## Sr2ScAu4Ga3 (#115)
DFT-LDA results
mean density of states in a window of roughly ±0.4 eV centred on EF: 0.587 states/eV per atom

## Ga5AlAs2Sb4 (Pm)
HSE results
calculated max. energy gap near EF: 0.612 eV
calculated E_gap (HOMO-LUMO): 0.612 eV

## Ta5W4Zn (P4/mmm)
GGA-PBEsol results
stiffness matrix element C33: 345.9 GPa
stiffness matrix element C44: 76.82 GPa
Poisson's ratio (Voigt–Reuss–Hill average): 0.352
vL (polycrystal): 4.454 km/s
speed of sound (shear waves, polycrystal): 2.127 km/s
θD from the mean sound velocity: 280.5 K

## Pd3CuSe6 (#146), S(Se) (site 1 of 2), 1/24 substitution
GGA-PBEsol results
energy of substitution: 0.02 eV

## Nb2Te3 (C2/m), (010) surface, 7.3 Å film
HSE results
calculated VBM–CBM gap: 0.00 eV

## L12 Pt3In (#221)
MACE-MPA-0 (machine-learned potential) results
E_form: -0.38 eV/atom

## LaZnPO (#129), (101) face, 10.9 Å slab
r²SCAN results
VBM depth below vacuum: 2.90 eV

## Cd3Zn2SeTe4 (#44), (100) face, 8.8 Å slab
WC results
remark: doubtful: it includes the strain energy of another functional's geometry
surface energy per unit area: 0.32 J/m2

## FeSi-type ruthenium monosilicide (#198), Nb(Ru), 1/16 substitution
HSE results
remark: doubtful: it includes the strain energy of another functional's geometry
energy of substitution: 1.77 eV

## TiNiP (#62), (001) face, 6.9 Å slab
HSE results
calculated VBM–CBM gap: 0.00 eV

## RhCo2Al3 (#123)
HSEsol results
magnetic moment per atom: 0.18 μB/atom

## Ga3Se2S (#156), Bi(S) (site 2 of 2), 1/6 substitution
r²SCAN+D3(BJ) results
remark: doubtful
net μ_spin per cell: 0.125 μB
highest spin magnetic moment among all atomic sites: 0.026 μB

## MgAlB4 (#191), (11-20) face, 7.6 Å slab
r²SCAN results
mean nearest-neighbour (NN) spacing: 1.921 angstrom
distance between the top and bottom atomic planes of the slab: 6.379 angstrom
shortest interatomic contact: 1.627 angstrom

## Ta3NbRu12 (#229)
PET-MAD-S 1.6 (machine-learned potential) results
compression modulus: 241 GPa

## V3Ga2 (P4/mbm), (100) surface, 9.8 Å film
r²SCAN results
mean nearest-neighbour (NN) spacing: 2.502 angstrom
distance between the top and bottom atomic planes of the slab: 9.006 angstrom
shortest interatomic contact: 2.462 angstrom

## Ti2MoRh9 (#123), V(Ti)⁰, 48-atom cell, μi = μi(pure element)
PET-OMat-S (machine-learned potential) results
energy of formation: 4.32 eV